DFT results

[DFT-r2SCAN] Li2TlIn (space group F-43m): volume = 20.7 Å3/atom